First-principles data

Ca3ZnV12O32 (calcium zinc vanadium oxide) (space group No. 12)
functional: HSE06
formation energy: -2.6 eV per atom

In36ReTe18Se17 (space group No. 156)
functional: r2SCAN+rVV10
volume: 32 Å³ per atom